r²SCAN+rVV10 gives zinc blende Ga0.75Sc0.25N with La on 16.7% of the cation sites (stress-free, one quasi-random Ga28Sc12La8N48 cell) an average effective coordination number of Ga of 4.0, an average bond length lav of Ga of 1.977 Å, an average effective coordination number of Sc of 3.9, an average bond length lav of Sc of 2.083 Å, an average effective coordination number of La of 3.9 and an average bond length lav of La of 2.365 Å.

transition-state theory on PBE0-D3(BJ) gives the gas-phase reaction Sn(NMe2)4 + NH3 → Sn(NH2)(NMe2)3 + HNMe2 (remark: not checked against measurements; the barrier from the reactants' complex may be much higher) a log10 of the reaction frequency per molecule (s⁻¹) in 100 Pa of co-reactant at 200 °C of -0.6, a log10 of the reaction frequency per molecule (s⁻¹) in 100 Pa of co-reactant at 300 °C of 0.1 and a log10 of the reaction frequency per molecule (s⁻¹) in 100 Pa of co-reactant at 400 °C of 0.5.